{"formula": "In2Al2AsBi3", "sg": "#156", "case": "on the lattice of In2Al2AsSb3", "xc": "LAK", "calculated bandgap energy [eV]": 0.00}
{"formula": "Mg2ScPd2", "sg": "#12", "case": "+0.8% uniaxial strain along [001]", "xc": "HISS+SOC", "remark": "doubtful: it relaxed to a cell whose proportions differ from the given one's by over 8%", "calculated bandgap energy [eV]": 0.00}
{"formula": "LaLuTa2O8", "sg": "#5", "xc": "PBE0-1/3", "calculated bandgap energy [eV]": 7.31}
{"formula": "Hf2IrPd", "sg": "I4/mmm", "xc": "HSE06 hybrid DFT", "calculated bandgap energy [eV]": 0.00}
{"formula": "BrF5 (bromine pentafluoride)", "sg": "#36", "xc": "GW (G0W0 from r²SCAN)", "calculated bandgap energy [eV]": 7.52}
{"formula": "Rb3AgI2", "sg": "#71", "xc": "HSE06 hybrid DFT", "calculated bandgap energy [eV]": 2.49}
{"formula": "Ga2AlP2As", "sg": "#8", "case": "+0.8% uniaxial strain along [100]", "xc": "DD-PBE0", "calculated bandgap energy [eV]": 1.95}
{"formula": "Ca4Sn2Te7Se", "sg": "Pm", "xc": "r²SCAN+SOC", "calculated bandgap energy [eV]": 0.00}